{"compound": "TiSiO4", "space_group": "Cmcm", "method": "AM05", "remark": "doubtful: it includes the strain energy of another functional's geometry", "energy relative to the F-43m phase [meV/atom]": 124.2}
{"compound": "InAlSb₂", "space_group": "No. 160", "method": "RPBE+D3", "remark": "doubtful: it includes the strain energy of another functional's geometry", "energy relative to the F-43m phase [meV/atom]": -1.22}